Calculated properties

Crystal & System & Method & Remark & I$_{IR}$ per cell (E ⊥ surface) [km/mol] \\
\hline
α-cristobalite SiO$_{2}$(101) surface with 4.9 single silanol groups per nm² & band of the umbrella of CH3 bonded to C (one mode per cell) at the reacting site after the step O-MoCl4* + AlEt3 → O-MoEtCl3* + AlEt2Cl (earlier: MoCl5 binds at O-H and loses Cl as HCl), slab model with a cell area of 1.6 nm² & PBEsol & not checked against measurements; another conformer than in r2SCAN+rVV10; the product may have lower forms & 3.8 \\